DFT-LDA predicts that a neutral missing P atom (next to 4 In) in In7AlP4As4 (space group #35) (32-atom cell) (remark: doubtful) has a total spin moment m_s of the cell of 0.400 μB and a maximum local spin moment of 0.041 μB.